DFT results

PBEsol run on α-cristobalite SiO2(101) with 4.9 single silanols per nm², band of the O-C stretch of CH3 bonded to O (2 modes per cell) at the reacting site after the step O-H* + SiPh(OMe)3 → O-SiPh(OMe)2* + MeOH, 1.6 nm² cell (remark: another conformer than in r2SCAN+rVV10; the product may have lower forms) finished: mean bond length ⟨r⟩ of the stretching bonds = 1.433 angstrom
rev-vdW-DF2 run on amorphous InGaZnO4 with 6.9 OH per nm², band of the C-C stretch of CH3 bonded to C (the lower in wavenumber of 2 such; 2 modes per cell) at the reacting site before the step O-SiH2(NEt2)* + H2O → O-SiH2(OH)* + HNEt2 (earlier: SiH2(NEt2)2 binds at O-H and loses NEt2 as HNEt2), 1.2 nm² cell (remark: one small patch, and a learned potential made the glass) finished: mean bond length ⟨r⟩ of the stretching bonds = 1.526 angstrom
r²SCAN+rVV10 run on adsorbate-free Ru(0001), band of the C-H stretch of CH3 bonded to C (the higher in wavenumber of 2 such; 2 modes per cell) at the reacting site after the step SiH3(NiPr2) → SiH3* + NiPr2*, computational cell 1.0 nm² in area (remark: the product may have lower forms) finished: mean bond length ⟨r⟩ of the stretching bonds = 1.094 angstrom, Cartesian IFC between the bonded atoms in the bond direction = 29.6 eV/Å²
rev-vdW-DF2 run on hydroxylated (-111) face of monoclinic-phase HfO2 with singly coordinated OH at 2.3 nm⁻² and bridging OH at 2.3 nm⁻², band of the C-H stretch of CH bonded to two C and Ru (4 modes per cell) at the reacting site after the step O-H* + Ru(EtCp)(dmpd) → O-Ru(EtCp)* + Hdmpd (dmpd = 2,4-dimethylpentadienyl), computational cell 1.3 nm² in area (remark: the product may have lower forms) finished: mean bond length ⟨r⟩ of the stretching bonds = 1.091 angstrom
rev-vdW-DF2 run on clean Si(001)-2×1, band of the O-H stretch of OH bonded to Ge (one mode per cell) at the reacting site after the step H2O(g) → OH* + H* (at neighbouring atoms of two dimers in one row (bare Ge and bare Ge)), 2.4 nm² cell (remark: the product may have lower forms) finished: mean bond length ⟨r⟩ of the stretching bonds = 0.975 angstrom
r²SCAN+rVV10 run on NH2/NH-terminated β-Si3N4(10-10) (4.5 NH2 nm⁻², 4.5 NH nm⁻²), band of the antisymmetric C-H stretch of CH3 bonded to N (the highest in wavenumber of 3 such; 5 modes per cell) at the reacting site after the step N-H* + Hf(NMe2)4 → N-Hf(NMe2)3* + HNMe2, computational cell 1.3 nm² in area (remark: the product may have lower forms) finished: mean bond length ⟨r⟩ of the stretching bonds = 1.096 angstrom, Cartesian IFC between the bonded atoms in the bond direction = 28.9 eV/Å²
PBEsol run on bare (10-10) surface of AlN, band of the symmetric Si-C stretch of CH3 bonded to Si (mixed with the antisymmetric Al-N stretch of N bonded to three Al and Si; the lower in wavenumber of 2 such; one mode per cell) at the reacting site after the step SiMe3(NMe2) → SiMe3* + NMe2*, computational cell 0.9 nm² in area (remark: the product may have lower forms) finished: mean bond length ⟨r⟩ of the stretching bonds = 1.870 angstrom
r²SCAN+rVV10 run on bare Ir(111), band of the symmetric Ir-N stretch of N bonded to two C and two Ir (mixed with the skeletal bend at Si bonded to three C and Ir; one mode per cell) at the reacting site before the step SiMe3* → SiMe2* + Me* (earlier: SiMe3(NMe2) dissociates at its bond to NMe2), 1.0 nm² cell finished: mean bond length ⟨r⟩ of the stretching bonds = 2.128 angstrom, Cartesian IFC between the bonded atoms in the bond direction = 5.2 eV/Å², participation of the named motion in the band = 26 %
rev-vdW-DF2 run on W(110), with half a layer of O in threefold hollows (2×1), band of the Si-O stretch of O bonded to Si and three W (mixed with the symmetric W-O stretch of O bonded to Si and three W; one mode per cell) at the reacting site after the step SiMe3(NMe2) → SiMe3* + NMe2*, 1.1 nm² cell (remark: the product may have lower forms) finished: mean bond length ⟨r⟩ of the stretching bonds = 1.743 angstrom